When Bi3Y4 (I-43d) is calculated with r2SCAN+rVV10, the states at Fermi level with spin-orbit coupling is 0.28 per eV per atom.
We ran r²SCAN on Nb4AlC2Sb (P-6m2) and found that its states at Fermi level with spin-orbit coupling is 0.30 per eV per atom.
When Mg2Pt4AlSi3 (P-4m2) is calculated with r²SCAN, the states at Fermi level with spin-orbit coupling is 0.43 per eV per atom and the cohesive energy with spin-orbit coupling is 4.89 eV/atom.
When Al6Cu5Ir (Immm) is calculated with r²SCAN, the states at Fermi level with spin-orbit coupling is 0.18 per eV per atom and the cohesive energy with spin-orbit coupling is 4.31 eV/atom.
When IrFeCa (Imma) is calculated with r²SCAN, the states at Fermi level with spin-orbit coupling is 0.71 per eV per atom and the cohesive energy with spin-orbit coupling is 4.61 eV/atom.
We ran r²SCAN on Zn4Au3PdSr2 (P-4m2) and found that its states at Fermi level with spin-orbit coupling is 0.42 per eV per atom.
We ran r²SCAN on AlAuCaSr (Amm2) and found that its states at Fermi level with spin-orbit coupling is 0.75 per eV per atom.
We ran r²SCAN on GaIr2BaGe (I4mm) and found that its states at Fermi level with spin-orbit coupling is 0.36 per eV per atom.
We ran r²SCAN on Sn4HfSc (Amm2) and found that its states at Fermi level with spin-orbit coupling is 0.32 per eV per atom.
We ran r2SCAN+rVV10 on MnBa4Sb4 (P42/nmc) and found that its states at Fermi level with spin-orbit coupling is 0.61 per eV per atom.
We ran r²SCAN on Bi2SnRh7Te2 (C2/m) and found that its states at Fermi level with spin-orbit coupling is 0.58 per eV per atom.
We ran r²SCAN on Ni7Hf2 (C2/m) and found that its states at Fermi level with spin-orbit coupling is 0.79 per eV per atom and its cohesive energy with spin-orbit coupling is 5.32 eV/atom.
We ran r²SCAN on Ir5Zn2SiB2 (P4/mbm) and found that its states at Fermi level with spin-orbit coupling is 0.13 per eV per atom and its cohesive energy with spin-orbit coupling is 5.56 eV/atom.
We ran r2SCAN+rVV10 on Ba2Pd6BiTe (C2/m) and found that its states at Fermi level with spin-orbit coupling is 0.37 per eV per atom.
When W2TeSe2S (P3m1) is calculated with r2SCAN+rVV10, the states at Fermi level with spin-orbit coupling is 0.03 per eV per atom.
When RhSb (P63/mmc) is calculated with r²SCAN, the states at Fermi level with spin-orbit coupling is 0.44 per eV per atom.